Relaxed structures from a DFT study of the reaction N-H* + SiH2(NMe2)2 → N-SiH2(NMe2)* + HNMe2 (first ligand exchange) on β-Si3N4(0001) with 6.0 NH2 and 6.0 NH per nm²

They can include metastable forms, forms that only their symmetry keeps from distorting, and reference structures, such as a clean host or a free molecule. Many lattices were held, and may come from another functional. Learned potentials proposed many of the starting structures, and made any amorphous part.

A slab (4 C, 59 H, 71 N and 46 Si atoms), relaxed in r2SCAN+rVV10 with the first 60 atoms held:
180
Lattice="13.1581 0 0 -6.5791 11.3953 0 0 0 27.5" pbc="T T F"
H 10.907 0.976 6
H 6.859 1.361 6
H 1.971 1.461 6
H 4.328 4.775 6
H 0.28 5.159 6
H 8.55 5.26 6
H -2.251 8.573 6
H 6.859 8.958 6
H 1.971 9.058 6
H 4.546 1.866 6.36
H -0.657 2.727 6.36
H 9.268 3.005 6.359
H -2.033 5.664 6.36
H 5.922 6.525 6.36
H 2.69 6.803 6.359
H 4.546 9.463 6.36
H -0.657 10.323 6.36
H -3.89 10.602 6.359
N 8.772 0 7.197
Si 10.487 0.212 7.197
Si 7.731 1.378 7.197
Si 1.52 2.207 7.197
N -0.203 2.392 7.197
N 4.609 2.426 7.197
N 8.752 2.779 7.197
N 2.193 3.798 7.197
Si 3.908 4.011 7.197
Si 1.152 5.177 7.197
Si 8.099 6.006 7.197
N -1.97 6.225 7.197
N 6.376 6.19 7.197
N 2.173 6.577 7.197
N -4.386 7.597 7.197
Si -2.672 7.809 7.197
Si 7.731 8.975 7.197
Si 1.52 9.804 7.197
N -0.203 9.989 7.197
N 4.609 10.023 7.197
N -4.406 10.375 7.197
N 4.386 0 8.649
N 10.985 1.02 8.649
N 1.97 1.372 8.649
N 6.782 1.406 8.649
Si 5.059 1.591 8.649
Si -1.152 2.42 8.649
Si 9.251 3.586 8.649
N -2.193 3.798 8.649
N 4.406 4.818 8.649
N 0.203 5.205 8.649
N 8.549 5.171 8.649
Si -1.52 5.39 8.649
Si 5.427 6.218 8.649
Si 2.672 7.384 8.649
N 4.386 7.597 8.649
N -2.173 8.617 8.649
N 1.97 8.969 8.649
N 6.782 9.003 8.649
Si 5.059 9.188 8.649
Si -1.152 10.017 8.649
Si -3.908 11.183 8.649
N 8.77 -0.001 10.122
Si 10.489 0.206 10.101
Si 7.739 1.392 10.101
Si 1.505 2.207 10.103
N -0.22 2.391 10.096
N 4.617 2.411 10.096
N 8.759 2.794 10.095
N 2.192 3.798 10.13
Si 3.913 3.995 10.1
Si 1.157 5.186 10.101
Si 8.088 6.007 10.101
N -1.962 6.213 10.095
N 6.362 6.189 10.093
N 2.18 6.588 10.091
N -4.385 7.598 10.128
Si -2.664 7.798 10.103
Si 7.74 8.986 10.102
Si 1.505 9.807 10.093
N -0.219 9.985 10.099
N 4.614 10.011 10.1
N -4.399 10.39 10.096
Si 2.674 7.395 11.545
N 1.962 8.973 11.545
N 10.973 1.017 11.55
N 1.954 1.377 11.556
N 6.798 1.416 11.552
Si 5.082 1.586 11.56
Si -1.166 2.411 11.557
Si 9.245 3.603 11.558
N 4.408 4.8 11.553
N 0.214 5.22 11.555
N 8.532 5.178 11.555
Si -1.506 5.388 11.558
Si 5.418 6.2 11.551
N 4.391 7.592 11.643
N -2.173 8.6 11.558
N 6.799 9.006 11.559
Si 5.08 9.181 11.552
Si -1.163 9.999 11.564
Si -3.908 11.202 11.556
N -2.194 3.802 11.651
N -2.188 11.393 11.654
N -0.158 2.415 12.939
N 4.578 2.458 12.939
N 8.741 2.737 12.941
N 6.423 6.213 12.934
N -2.009 6.258 12.94
N 2.19 6.512 12.93
N 4.581 10.065 12.926
N -4.409 10.333 12.941
Si 10.484 0.237 13.022
Si 7.718 1.371 13.025
Si 1.538 2.207 13.022
Si 3.899 4.02 13.016
Si 1.141 5.155 13.017
Si 8.119 6.004 13.021
Si -2.678 7.827 13.028
Si 7.736 8.963 13.016
Si 1.537 9.841 12.98
N -0.155 9.986 12.953
N 8.779 0.008 13.146
N 2.194 3.798 13.174
N 8.769 7.595 13.173
H 4.192 1.826 13.641
H 9.486 2.703 13.637
H -0.501 3.085 13.629
H -2.407 5.624 13.634
H 2.974 6.403 13.58
H 6.034 6.824 13.646
H -3.646 10.281 13.62
H -0.508 10.638 13.657
H 4.842 9.591 13.783
H 1.712 7.924 14.234
N 10.913 1.1 14.441
N 6.743 1.266 14.428
N 2.107 1.389 14.431
N 4.327 4.938 14.418
N 0.151 5.105 14.429
N 8.671 5.183 14.432
N -2.283 8.728 14.441
N 1.991 8.896 14.419
H 3.011 8.84 14.46
N 6.754 8.958 14.46
H 1.824 0.431 14.579
H 11.882 1.338 14.601
H 8.36 4.236 14.594
H 5.31 5.086 14.599
H -0.502 5.867 14.564
H 6.101 2.002 14.674
H -1.321 8.876 14.724
H 6.472 9.865 14.815
H 7.167 0.806 15.226
H 7.17 8.434 15.22
H -2.843 8.477 15.245
H 10.443 0.803 15.287
H 2.062 1.93 15.285
H 3.837 4.674 15.263
H 0.668 4.929 15.282
H 8.684 5.728 15.283
H 1.375 10.705 16.022
Si 1.613 9.243 16.366
H 1.866 7.744 16.492
H -1.903 10.078 16.825
N -0.047 9.06 16.931
H -0.468 11.111 16.906
H -1.559 7.582 17.023
H 9.391 0.307 17.159
H 0.106 6.998 17.239
N 3.126 9.635 17.18
C -0.901 10.178 17.271
H 4.528 11.218 17.255
H 3.709 7.645 17.44
H 5.054 8.809 17.415
C -0.575 7.822 17.461
C 3.504 10.969 17.583
C 4.015 8.647 17.748
H -1.038 10.266 18.361
H -0.715 7.869 18.553
H 3.488 11.089 18.679
H 4.025 8.681 18.85

A slab (4 C, 59 H, 71 N and 46 Si atoms), relaxed in r2SCAN+rVV10 with the first 60 atoms held:
180
Lattice="13.1581 0 0 -6.5791 11.3953 0 0 0 27.5" pbc="T T F"
H 10.907 0.976 6
H 6.859 1.361 6
H 1.971 1.461 6
H 4.328 4.775 6
H 0.28 5.159 6
H 8.55 5.26 6
H -2.251 8.573 6
H 6.859 8.958 6
H 1.971 9.058 6
H 4.546 1.866 6.36
H -0.657 2.727 6.36
H 9.268 3.005 6.359
H -2.033 5.664 6.36
H 5.922 6.525 6.36
H 2.69 6.803 6.359
H 4.546 9.463 6.36
H -0.657 10.323 6.36
H -3.89 10.602 6.359
N 8.772 0 7.197
Si 10.487 0.212 7.197
Si 7.731 1.378 7.197
Si 1.52 2.207 7.197
N -0.203 2.392 7.197
N 4.609 2.426 7.197
N 8.752 2.779 7.197
N 2.193 3.798 7.197
Si 3.908 4.011 7.197
Si 1.152 5.177 7.197
Si 8.099 6.006 7.197
N -1.97 6.225 7.197
N 6.376 6.19 7.197
N 2.173 6.577 7.197
N -4.386 7.597 7.197
Si -2.672 7.809 7.197
Si 7.731 8.975 7.197
Si 1.52 9.804 7.197
N -0.203 9.989 7.197
N 4.609 10.023 7.197
N -4.406 10.375 7.197
N 4.386 0 8.649
N 10.985 1.02 8.649
N 1.97 1.372 8.649
N 6.782 1.406 8.649
Si 5.059 1.591 8.649
Si -1.152 2.42 8.649
Si 9.251 3.586 8.649
N -2.193 3.798 8.649
N 4.406 4.818 8.649
N 0.203 5.205 8.649
N 8.549 5.171 8.649
Si -1.52 5.39 8.649
Si 5.427 6.218 8.649
Si 2.672 7.384 8.649
N 4.386 7.597 8.649
N -2.173 8.617 8.649
N 1.97 8.969 8.649
N 6.782 9.003 8.649
Si 5.059 9.188 8.649
Si -1.152 10.017 8.649
Si -3.908 11.183 8.649
Si 10.492 0.2 10.102
Si 7.739 1.389 10.101
Si 1.505 2.208 10.102
N -0.219 2.392 10.095
N 4.615 2.413 10.093
N 8.762 2.791 10.094
N 2.192 3.799 10.132
Si 3.913 3.998 10.101
Si 1.159 5.189 10.102
Si 8.086 6.007 10.101
N -1.961 6.211 10.094
N 6.361 6.189 10.093
N 2.183 6.59 10.094
N -4.387 7.598 10.13
Si -2.666 7.797 10.1
Si 7.737 8.988 10.101
Si 1.505 9.802 10.105
N -0.219 9.989 10.094
N 4.616 10.009 10.096
N -4.402 10.39 10.093
N 2.193 11.393 10.13
N 4.38 0.003 11.638
N 10.992 1 11.557
N 1.947 1.376 11.557
N 6.793 1.423 11.551
Si 5.075 1.586 11.552
Si -1.163 2.407 11.558
Si 9.248 3.601 11.556
N -2.19 3.799 11.647
N 4.414 4.798 11.556
N 0.219 5.222 11.558
N 8.535 5.175 11.554
Si -1.502 5.386 11.557
Si 5.42 6.204 11.555
Si 2.67 7.399 11.554
N 4.388 7.594 11.647
N -2.17 8.602 11.551
N 1.944 8.966 11.565
N 6.793 9.02 11.555
Si 5.073 9.183 11.557
Si -1.169 10.009 11.552
Si -3.915 11.2 11.554
N -0.159 2.422 12.942
N 4.566 2.447 12.937
N 8.755 2.725 12.935
N 6.427 6.218 12.936
N -2.01 6.255 12.937
N 2.2 6.51 12.943
N -0.171 10.029 12.932
N 4.551 10.044 12.941
N -4.404 10.323 12.938
Si 10.467 0.227 13.018
Si 7.72 1.366 13.014
Si 1.536 2.207 13.021
Si 3.902 4.017 13.016
Si 1.148 5.157 13.019
Si 8.122 6.008 13.017
Si -2.677 7.827 13.014
Si 7.727 8.959 13.012
Si 1.519 9.814 13.024
N 8.764 0 13.16
N 2.196 3.795 13.182
N -4.382 7.599 13.175
H 4.151 1.813 13.621
H 9.506 2.672 13.625
H -0.497 3.104 13.622
H -2.429 5.624 13.623
H 2.993 6.394 13.58
H 6.093 6.905 13.614
H 4.143 9.418 13.636
H -3.636 10.266 13.61
H -0.522 10.687 13.628
H 1.916 7.942 14.272
N 10.898 1.12 14.433
N 6.733 1.296 14.429
N 2.104 1.373 14.424
N 4.345 4.929 14.416
N 0.147 5.097 14.426
N 8.689 5.179 14.421
N -2.251 8.732 14.421
N 1.987 8.95 14.443
N 6.719 8.882 14.413
H 11.881 1.341 14.537
H 5.325 5.146 14.538
H 6.006 9.59 14.525
H 1.811 0.414 14.553
H 6.075 2.048 14.581
H 8.387 4.224 14.561
H -0.514 5.85 14.559
H -1.272 8.909 14.611
H 10.536 0.677 15.273
H 7.26 1.083 15.268
H 2.063 1.903 15.285
H 3.923 4.614 15.28
H 0.644 4.887 15.282
H 8.644 5.714 15.279
H -2.736 8.437 15.259
H 7.199 8.678 15.28
Si 1.791 9.393 16.09
H 2.106 10.835 16.241
H 5.794 10.694 16.389
H -1.606 10.255 16.6
H -1.149 7.604 16.722
H 5.508 8.341 16.819
N 0.237 9.214 16.821
H 2.672 8.482 16.861
H -0.194 11.26 16.94
N 5.036 10.376 16.984
H 0.528 7.152 17.052
C -0.233 7.914 17.248
C -0.66 10.297 17.161
H 11.123 0.956 17.492
C 5.391 9.103 17.593
C 4.741 11.393 17.98
H 4.573 8.783 18.243
H 6.309 9.144 18.205
H -0.907 10.28 18.234
H -0.451 7.902 18.327
H 3.838 11.104 18.527
H 12.127 0.145 18.719

A slab (4 C, 59 H, 71 N and 46 Si atoms), relaxed in r2SCAN+rVV10 with the first 60 atoms held:
180
Lattice="13.1581 0 0 -6.5791 11.3953 0 0 0 27.5" pbc="T T F"
H 10.907 0.976 6
H 6.859 1.361 6
H 1.971 1.461 6
H 4.328 4.775 6
H 0.28 5.159 6
H 8.55 5.26 6
H -2.251 8.573 6
H 6.859 8.958 6
H 1.971 9.058 6
H 4.546 1.866 6.36
H -0.657 2.727 6.36
H 9.269 3.005 6.359
H -2.033 5.664 6.36
H 5.922 6.525 6.36
H 2.689 6.803 6.359
H 4.546 9.463 6.36
H -0.657 10.323 6.36
H -3.89 10.602 6.359
N 8.772 0 7.197
Si 10.487 0.212 7.197
Si 7.731 1.379 7.197
Si 1.52 2.207 7.197
N -0.203 2.392 7.197
N 4.609 2.426 7.197
N 8.752 2.779 7.197
N 2.193 3.798 7.197
Si 3.908 4.011 7.197
Si 1.152 5.177 7.197
Si 8.099 6.006 7.197
N -1.97 6.225 7.197
N 6.376 6.191 7.197
N 2.173 6.577 7.197
N -4.386 7.597 7.197
Si -2.672 7.809 7.197
Si 7.731 8.975 7.197
Si 1.52 9.804 7.197
N -0.203 9.989 7.197
N 4.609 10.023 7.197
N -4.406 10.375 7.197
N 4.386 0 8.649
N 10.985 1.02 8.649
N 1.97 1.372 8.649
N 6.783 1.406 8.649
Si 5.059 1.591 8.649
Si -1.152 2.42 8.649
Si 9.251 3.586 8.649
N -2.193 3.799 8.649
N 4.406 4.818 8.649
N 0.203 5.205 8.649
N 8.549 5.171 8.649
Si -1.52 5.389 8.649
Si 5.427 6.218 8.649
Si 2.672 7.384 8.649
N 4.386 7.597 8.649
N -2.173 8.617 8.649
N 1.97 8.969 8.649
N 6.782 9.003 8.649
Si 5.059 9.188 8.649
Si -1.152 10.017 8.649
Si -3.908 11.183 8.649
N 8.772 0 10.133
Si 10.493 0.2 10.102
Si 7.739 1.39 10.101
Si 1.506 2.207 10.101
N -0.219 2.391 10.093
N 4.617 2.413 10.093
N 8.76 2.792 10.094
N 2.193 3.798 10.132
Si 3.914 3.998 10.1
Si 1.159 5.189 10.101
Si 8.085 6.006 10.102
N -1.962 6.212 10.093
N 6.36 6.191 10.094
N 2.181 6.591 10.094
N -4.386 7.597 10.132
Si -2.664 7.798 10.102
Si 7.738 8.987 10.101
Si 1.506 9.804 10.103
N -0.219 9.989 10.094
N 4.618 10.009 10.094
N -4.399 10.389 10.094
N 10.992 1.001 11.556
N 1.951 1.374 11.554
N 6.795 1.422 11.555
Si 5.075 1.585 11.552
Si -1.163 2.408 11.554
Si 9.247 3.601 11.556
N -2.193 3.798 11.645
N 4.413 4.8 11.554
N 0.214 5.218 11.553
N 8.531 5.174 11.556
Si -1.505 5.385 11.554
Si 5.416 6.207 11.556
Si 2.665 7.401 11.557
N 4.385 7.597 11.65
N -2.165 8.599 11.556
N 1.95 8.974 11.558
N 6.794 9.019 11.556
Si 5.074 9.184 11.557
Si -1.161 10.005 11.556
Si -3.911 11.198 11.554
N -2.192 11.394 11.644
N -0.156 2.424 12.934
N 4.549 2.446 12.93
N 8.759 2.723 12.938
N -2.019 6.249 12.936
N 6.423 6.222 12.937
N 2.176 6.515 12.935
N -0.156 10.023 12.939
N 4.558 10.047 12.939
N -4.4 10.321 12.937
Si 10.478 0.228 13.02
Si 7.723 1.365 13.019
Si 1.536 2.208 13.016
Si 3.895 4.022 13.013
Si 1.142 5.157 13.015
Si 8.117 6.009 13.017
Si -2.68 7.823 13.017
Si 7.727 8.961 13.016
Si 1.539 9.808 13.026
N 8.773 0.004 13.193
N 2.192 3.797 13.183
N -4.384 7.598 13.181
H 4.117 1.813 13.605
H 9.521 2.671 13.616
H -0.492 3.113 13.61
H -2.444 5.615 13.615
H 2.942 6.456 13.609
H 6.088 6.907 13.617
H 4.117 9.413 13.609
H -3.639 10.273 13.617
H -0.495 10.709 13.615
N 10.939 1.133 14.418
N 6.697 1.314 14.409
N 2.098 1.375 14.423
N 4.347 4.922 14.416
N 0.131 5.082 14.415
N 8.679 5.175 14.423
N -2.233 8.722 14.425
N 6.723 8.894 14.422
N 2.102 8.959 14.412
H 11.922 1.351 14.512
H 6.007 2.051 14.48
H 8.375 4.218 14.546
H 5.33 5.131 14.536
H -0.541 5.825 14.549
H 1.804 7.998 14.516
H -1.249 8.924 14.548
H 6.044 9.635 14.536
H 1.791 0.421 14.555
H 10.55 0.789 15.286
H 7.176 1.172 15.288
H 2.035 1.911 15.279
H 3.926 4.601 15.277
H 0.609 4.848 15.275
H 8.603 5.704 15.282
H -2.653 8.387 15.283
H 7.222 8.709 15.283
H 2.102 9.445 15.303
H 4.186 7.727 15.537
H 0.1 10.282 16.113
H 8.755 0.361 16.217
H 2.204 6.259 16.167
C 4.42 7.753 16.609
H 5.139 6.945 16.813
H 4.915 8.705 16.822
C 2.533 6.362 17.213
C 0.297 9.987 17.153
C 8.77 0.094 17.285
H -0.007 8.941 17.262
H 3.181 5.502 17.441
N 3.235 7.607 17.436
N 1.7 10.145 17.494
H 9.799 0.186 17.641
H 8.16 0.838 17.821
H -0.349 10.599 17.801
H 1.653 6.299 17.859
Si 2.583 8.916 18.32
H 3.725 9.649 18.922
H 1.661 8.275 19.291

A slab (4 C, 59 H, 71 N and 46 Si atoms), relaxed in r2SCAN+rVV10 with the first 60 atoms held:
180
Lattice="13.1581 0 0 -6.5791 11.3953 0 0 0 27.5" pbc="T T F"
H 10.907 0.976 6
H 6.859 1.361 6
H 1.971 1.461 6
H 4.328 4.775 6
H 0.28 5.159 6
H 8.55 5.26 6
H -2.251 8.573 6
H 6.859 8.958 6
H 1.971 9.058 6
H 4.546 1.866 6.36
H -0.657 2.727 6.36
H 9.269 3.005 6.359
H -2.033 5.664 6.36
H 5.922 6.525 6.36
H 2.689 6.803 6.359
H 4.546 9.463 6.36
H -0.657 10.323 6.36
H -3.89 10.602 6.359
N 8.772 0 7.197
Si 10.487 0.212 7.197
Si 7.731 1.379 7.197
Si 1.52 2.207 7.197
N -0.203 2.392 7.197
N 4.609 2.426 7.197
N 8.752 2.779 7.197
N 2.193 3.798 7.197
Si 3.908 4.011 7.197
Si 1.152 5.177 7.197
Si 8.099 6.006 7.197
N -1.97 6.225 7.197
N 6.376 6.191 7.197
N 2.173 6.577 7.197
N -4.386 7.597 7.197
Si -2.672 7.809 7.197
Si 7.731 8.975 7.197
Si 1.52 9.804 7.197
N -0.203 9.989 7.197
N 4.609 10.023 7.197
N -4.406 10.375 7.197
N 4.386 0 8.649
N 10.985 1.02 8.649
N 1.97 1.372 8.649
N 6.783 1.406 8.649
Si 5.059 1.591 8.649
Si -1.152 2.42 8.649
Si 9.251 3.586 8.649
N -2.193 3.799 8.649
N 4.406 4.818 8.649
N 0.203 5.205 8.649
N 8.549 5.171 8.649
Si -1.52 5.389 8.649
Si 5.427 6.218 8.649
Si 2.672 7.384 8.649
N 4.386 7.597 8.649
N -2.173 8.617 8.649
N 1.97 8.969 8.649
N 6.782 9.003 8.649
Si 5.059 9.188 8.649
Si -1.152 10.017 8.649
Si -3.908 11.183 8.649
N 8.772 0 10.133
Si 10.493 0.2 10.101
Si 7.738 1.391 10.102
Si 1.506 2.207 10.101
N -0.218 2.391 10.093
N 4.617 2.413 10.094
N 8.76 2.792 10.093
N 2.193 3.798 10.132
Si 3.914 3.998 10.101
Si 1.159 5.189 10.101
Si 8.085 6.006 10.101
N -1.962 6.212 10.093
N 6.36 6.19 10.094
N 2.181 6.59 10.094
N -4.387 7.597 10.131
Si -2.665 7.797 10.1
Si 7.737 8.988 10.102
Si 1.506 9.805 10.102
N -0.219 9.988 10.094
N 4.617 10.009 10.094
N -4.399 10.389 10.094
N 4.386 0 11.649
N 10.992 1.001 11.554
N 1.952 1.375 11.556
N 6.796 1.422 11.556
Si 5.077 1.587 11.556
Si -1.163 2.408 11.554
Si 9.247 3.601 11.554
N -2.192 3.798 11.645
N 4.411 4.801 11.555
N 0.215 5.22 11.555
N 8.53 5.173 11.554
Si -1.505 5.385 11.554
Si 5.415 6.207 11.556
Si 2.667 7.4 11.554
N 4.386 7.597 11.648
N -2.168 8.6 11.554
N 1.953 8.973 11.556
N 6.793 9.018 11.556
Si 5.073 9.185 11.557
Si -1.162 10.005 11.556
Si -3.911 11.197 11.556
N -0.155 2.425 12.935
N 4.555 2.452 12.935
N 8.758 2.724 12.935
N -2.02 6.25 12.936
N 6.419 6.216 12.938
N 2.178 6.52 12.936
N -0.157 10.018 12.938
N 4.559 10.049 12.94
N -4.405 10.32 12.939
Si 10.476 0.229 13.017
Si 7.726 1.364 13.02
Si 1.539 2.21 13.016
Si 3.896 4.026 13.018
Si 1.143 5.161 13.016
Si 8.114 6.005 13.016
Si -2.687 7.822 13.013
Si 7.722 8.959 13.017
Si 1.538 9.805 13.02
N 8.772 0 13.188
N 2.192 3.8 13.184
N 8.768 7.595 13.177
H 4.129 1.819 13.614
H 9.52 2.673 13.613
H -0.491 3.113 13.61
H -2.443 5.616 13.616
H 2.941 6.467 13.613
H 6.084 6.901 13.618
H 4.132 9.418 13.621
H -3.641 10.262 13.615
H -0.492 10.704 13.617
N 10.925 1.15 14.407
N 6.709 1.309 14.407
N 2.102 1.375 14.425
N 4.338 4.928 14.425
N 0.138 5.091 14.421
N 8.677 5.172 14.423
N -2.252 8.728 14.417
N 6.719 8.887 14.424
N 2.095 8.96 14.424
H 1.789 0.42 14.544
H 11.906 1.364 14.526
H 6.023 2.044 14.509
H 8.371 4.216 14.549
H 1.785 7.998 14.499
H -1.272 8.944 14.542
H 5.319 5.138 14.557
H -0.531 5.837 14.553
H 6.045 9.63 14.551
H 10.495 0.852 15.271
H 7.126 1.056 15.293
H 2.008 1.905 15.282
H 3.901 4.619 15.283
H 0.63 4.873 15.277
H 8.603 5.703 15.281
H -2.662 8.387 15.277
H 7.219 8.687 15.281
H 1.908 9.459 15.287
H 4.639 0.331 16.116
H -0.402 9.923 16.099
H 3.291 10.743 16.508
H 4.946 1.981 16.674
H 8.71 0.645 16.897
C 4.845 0.936 17.002
C 2.652 11.167 17.299
H 2.913 8.47 17.515
Si 0.021 10.267 17.479
N 6.061 0.49 17.66
H 3.972 0.884 17.672
N 1.705 10.191 17.794
H 9.895 0.118 18.106
C 2.348 8.994 18.302
H -0.558 9.244 18.4
H 6.55 2.333 18.543
H 1.605 8.304 18.707
C 6.402 1.282 18.826
H 3.054 9.246 19.105
H 7.329 0.916 19.274
H 5.614 1.253 19.596

A slab (4 C, 59 H, 71 N and 46 Si atoms), relaxed in r2SCAN+rVV10 with the first 60 atoms held:
180
Lattice="13.1581 0 0 -6.5791 11.3953 0 0 0 27.5" pbc="T T F"
H 10.907 0.976 6
H 6.859 1.361 6
H 1.971 1.461 6
H 4.328 4.775 6
H 0.28 5.159 6
H 8.55 5.26 6
H -2.251 8.573 6
H 6.859 8.958 6
H 1.971 9.058 6
H 4.546 1.866 6.36
H -0.657 2.727 6.36
H 9.269 3.005 6.359
H -2.033 5.664 6.36
H 5.922 6.525 6.36
H 2.689 6.803 6.359
H 4.546 9.463 6.36
H -0.657 10.323 6.36
H -3.89 10.602 6.359
N 8.772 0 7.197
Si 10.487 0.212 7.197
Si 7.731 1.379 7.197
Si 1.52 2.207 7.197
N -0.203 2.392 7.197
N 4.609 2.426 7.197
N 8.752 2.779 7.197
N 2.193 3.798 7.197
Si 3.908 4.011 7.197
Si 1.152 5.177 7.197
Si 8.099 6.006 7.197
N -1.97 6.225 7.197
N 6.376 6.191 7.197
N 2.173 6.577 7.197
N -4.386 7.597 7.197
Si -2.672 7.809 7.197
Si 7.731 8.975 7.197
Si 1.52 9.804 7.197
N -0.203 9.989 7.197
N 4.609 10.023 7.197
N -4.406 10.375 7.197
N 4.386 0 8.649
N 10.985 1.02 8.649
N 1.97 1.372 8.649
N 6.783 1.406 8.649
Si 5.059 1.591 8.649
Si -1.152 2.42 8.649
Si 9.251 3.586 8.649
N -2.193 3.799 8.649
N 4.406 4.818 8.649
N 0.203 5.205 8.649
N 8.549 5.171 8.649
Si -1.52 5.389 8.649
Si 5.427 6.218 8.649
Si 2.672 7.384 8.649
N 4.386 7.597 8.649
N -2.173 8.617 8.649
N 1.97 8.969 8.649
N 6.782 9.003 8.649
Si 5.059 9.188 8.649
Si -1.152 10.017 8.649
Si -3.908 11.183 8.649
N 8.772 0 10.132
Si 10.493 0.199 10.101
Si 7.738 1.39 10.102
Si 1.505 2.207 10.101
N -0.219 2.39 10.092
N 4.618 2.412 10.095
N 8.758 2.792 10.092
N 2.193 3.798 10.131
Si 3.914 3.998 10.101
Si 1.16 5.189 10.101
Si 8.084 6.008 10.101
N -1.962 6.212 10.092
N 6.36 6.19 10.095
N 2.181 6.591 10.094
N -4.386 7.598 10.131
Si -2.665 7.797 10.1
Si 7.738 8.988 10.102
Si 1.505 9.805 10.102
N -0.219 9.99 10.095
N 4.618 10.009 10.095
N -4.398 10.391 10.096
Si -1.504 5.382 11.549
N 4.386 0.001 11.649
N 10.992 1 11.555
N 1.948 1.376 11.558
N 6.796 1.423 11.558
Si 5.076 1.588 11.558
Si -1.167 2.408 11.55
Si 9.247 3.604 11.551
N 10.964 3.798 11.636
N 4.412 4.799 11.556
N 0.216 5.219 11.553
N 8.53 5.175 11.554
Si 5.416 6.206 11.557
Si 2.667 7.402 11.555
N 4.387 7.597 11.648
N -2.165 8.597 11.554
N 1.952 8.974 11.557
N 6.797 9.02 11.558
Si 5.076 9.184 11.557
Si -1.164 10.005 11.557
Si -3.912 11.2 11.557
N -0.166 2.432 12.932
N 4.558 2.452 12.941
N 8.763 2.727 12.933
N -2.018 6.241 12.93
N 6.423 6.219 12.938
N 2.174 6.525 12.937
N -0.157 10.022 12.938
N 4.56 10.047 12.94
N -4.396 10.321 12.942
Si 10.477 0.226 13.018
Si 7.73 1.368 13.017
Si 1.525 2.215 13.015
Si 3.893 4.026 13.018
Si 1.142 5.165 13.017
Si 8.118 6.007 13.017
Si -2.678 7.812 13.013
Si 7.728 8.96 13.02
Si 1.537 9.809 13.02
N 8.773 0.002 13.181
N 2.189 3.801 13.182
N -4.384 7.596 13.18
H 4.14 1.813 13.619
H 9.522 2.68 13.614
H -0.506 3.113 13.612
H -2.433 5.609 13.615
H 2.935 6.473 13.616
H 6.086 6.901 13.619
H 4.136 9.415 13.621
H -3.631 10.269 13.616
H -0.505 10.687 13.63
N 10.919 1.131 14.424
N 6.739 1.332 14.432
N 2.058 1.379 14.428
N 4.332 4.938 14.419
N 0.144 5.096 14.428
N 8.684 5.176 14.422
N -2.218 8.693 14.417
N 6.726 8.891 14.426
N 2.094 8.975 14.428
H 1.773 0.413 14.528
H 11.9 1.341 14.549
H 6.089 2.1 14.543
H 1.786 8.017 14.54
H 6.05 9.633 14.55
H 8.375 4.223 14.561
H 5.312 5.145 14.555
H -0.523 5.844 14.566
H -1.235 8.882 14.56
H 10.497 0.797 15.281
H 7.25 1.154 15.288
H 1.942 1.894 15.291
H 3.891 4.635 15.277
H 0.647 4.883 15.279
H 8.633 5.716 15.276
H -2.685 8.449 15.279
H 7.224 8.695 15.285
H 1.976 9.5 15.285
H -2.367 11.367 15.414
H 4.19 2.232 15.951
H -0.323 10.462 16.455
Si -1.692 11.015 16.678
H 5.502 2.985 16.878
C 4.59 2.371 16.958
H -4.429 9 17.409
H 3.859 2.951 17.543
H -2.333 7.636 17.466
H -4.287 10.767 17.529
N 4.841 1.087 17.572
H -0.787 8.489 17.62
N -2.456 9.748 17.55
C -1.834 8.503 17.932
C -3.862 9.822 17.878
C 5.357 1.175 18.92
H 6.326 1.698 18.962
H -1.871 8.349 19.021
H -4.033 9.758 18.964
H 5.492 0.173 19.338
H 4.66 1.718 19.574
